Simulation summary

Within DFT (r2SCAN), Pt2Mo-type MoNi2 (No. 71) is found to have a crystallographic density D_x of 9.83 g/cc, a cohesive energy (E_coh) of 5.02 eV atom⁻¹ and an electronic density of states at the Fermi level N(E_F) of 0.688 per eV per atom.